Task: estimate the optB88-vdW//r2SCAN+rVV10 result for thiophene adsorbed on methylated amorphous SiO2 with 2.8 Si-CH3/nm² and 1.4 OH/nm² (model of SiOCH) (1.45 nm² of surface per supercell) (remark: not checked against measurements; one patch of a glass that a learned potential made; the slab may have a lower form).
Answer: ΔE_ads for the molecularly adsorbed state (negative = stable) -0.72 eV

Task: estimate the ωB97M-V//r2SCAN+rVV10 result for bis(ethylcyclopentadienyl)ruthenium adsorbed on a full inhibitor layer of 1,2,4-triazole (bound by triazole + NH2* → C2H2N3* + NH3; 3.4 per nm²), less one molecule per cell, on amorphous Si3N4 with 4.3×10¹⁴ cm⁻² NH2 and 4.3×10¹⁴ cm⁻² NH (1.16 nm² of surface per supercell) (remark: not checked against measurements; one patch of a glass that a learned potential made; the slab has a lower form).
Answer: ΔE_ads for the molecularly adsorbed state (negative = stable) -1.32 eV

Q: What does r2SCAN+rVV10 give for HfCl4 adsorbed on a full inhibitor layer of (dimethylamino)trimethylsilane (bound by SiMe3(NMe2) + H* → SiC3H9* + C2H7N; 2.5 per nm²), less one molecule per cell, on amorphous HfO2 with 6.7×10¹⁴ OH/cm² (1.19 nm² of surface per supercell) (remark: not checked against measurements; includes a rearrangement of the surface; one patch of a glass that a learned potential made)?
A: The ΔE_ads for the molecularly adsorbed state (negative = stable) is -2.41 eV.

Q: What does optB88-vdW//r2SCAN+rVV10 give for bis(2,4-dimethylpentadienyl)ruthenium adsorbed on a full inhibitor layer of (dimethylamino)trimethylsilane (bound by SiMe3(NMe2) → SiC5H14N* + ½ H2; 1.9 per nm²) on clean Ru(0001) (1.57 nm² of surface per supercell) (remark: not checked against measurements)?
A: The ΔE_ads for the molecularly adsorbed state (negative = stable) is -0.63 eV.

Q: What does r2SCAN+rVV10 give for Mo(CO)6 adsorbed on a full inhibitor layer of 3-hexyne (bound by hexyne → C6H9* + ½ H2; 3.4 per nm²), less one molecule per cell, on bare W(110) (1.48 nm² cell) (remark: not checked against measurements; the adsorbed molecule has taken so much charge that it has all but reacted)?
A: The ΔE_ads for the molecularly adsorbed state (negative = stable) is -4.04 eV.

Q: What does optB88-vdW//r2SCAN+rVV10 give for W(CO)6 adsorbed on a full inhibitor layer of aniline (bound by aniline + OH* → C6H6N* + H2O; 4.5 per nm²) on amorphous Al2O3 with 7.2 OH per nm² (1.11 nm² cell) (remark: not checked against measurements; one patch of a glass that a learned potential made; the slab has a lower form)?
A: The ΔE_ads for the molecularly adsorbed state (negative = stable) is -0.48 eV.